When Rh4La3P4 (Immm, no. 71) is calculated with r2SCAN meta-GGA, the calculated band gap Eg is 0.00 eV.
When Mg2Ge2As3P (C2, no. 5) (gap: own, wavelength: 800, thickness: 500) is calculated with r2SCAN with independent particles and r2SCANh's gap, at 800 nm, the index of refraction at λ = 800 nm (if hν is below the direct bandgap) is 3.22 and the refractive-index anisotropy Δn at 800 nm (when below the direct energy gap) is 0.100.
When ZnMgO2 (Pna21, no. 33) (temperature: 300, grain: 20) is calculated with Boltzmann equation in r2SCAN, the isotropic average of the lattice thermal conductivity tensor at 300 K (Boltzmann transport, r2SCAN meta-GGA) is 24.97 W/mK, the lattice thermal conductivity along the least conductive direction at 300 K (BTE, r2SCAN) is 23.65 W/mK, the anisotropy factor κ_lat(max)/κ_lat(min) at T = 300 K from the BTE with the r2SCAN meta-GGA is 1.14, the mean fractional phonon linewidth at T = 300 K from r²SCAN Boltzmann transport calculations is 0.87 %, the relative coherence contribution to the lattice thermal conductivity at 300 K (BTE, r2SCAN) is 1.01 % and the average lattice thermal conductivity at 300 K for a grain size of 20 nm (r2SCAN) is 5.84 W/mK.
We ran HSE06 hybrid DFT on Ga2MgGeN4 (I-42m, no. 121) and found that its calculated direct gap Eg^dir is 3.45 eV, its density is 5.27 g/cm³ and its decomposition energy ΔEd (compound minus competing phases) is 26 meV atom⁻¹.